DFT results

Within r2SCAN, the 10 non-hydroxyl O atoms (those within 4 Å of the defect) at interstitial H (charge -1; as a hydroxyl; nearest metals In at 2.5 Å, Zn at 2.5 Å, In at 2.8 Å, Ga at 2.9 Å and In at 3.0 Å) in a-InGaZnO4 at a low density of 4.75 g/cm³ (remark: not checked against measurements; a learned potential made the glass; metals trap two of the electrons, and in HSE06 such forms are almost never as stable as charge +1; without the cell's charged background, about 0.2 eV higher per unit of positive charge) is found to have an initial-state ⟨EB(defect) − EB(no defect)⟩ for the O 1s level of the same atoms of -0.16 eV.
The 17 non-hydroxyl O atoms (those within 4 Å of the defect) at an O vacancy holding two H (charge +2; as one H on metal and a hydroxyl; the missing O was bonded to 4 Zn; nearest metals Zn at 2.0 Å, Zn at 2.3 Å, Zn at 2.3 Å, Zn at 2.3 Å and Zn at 3.5 Å) in amorphous In-Ga-Zn oxide (In:Ga:Zn = 1:1:4) was studied in r2SCAN (remark: not checked against measurements; a learned potential made the glass; without the cell's charged background, about 0.2 eV higher per unit of positive charge), where its initial-state ⟨EB(defect) − EB(no defect)⟩ for the O 1s level of the same atoms equals 0.05 eV.